First-principles data

Q: What does PET-OMat-S+D3(BJ) (machine-learned potential) give for the (100) face of orthorhombic Al1 As1 In2 P2 (space group Imm2) (6.2 Å thin film)?
A: The surface energy σ is 0.89 J m⁻².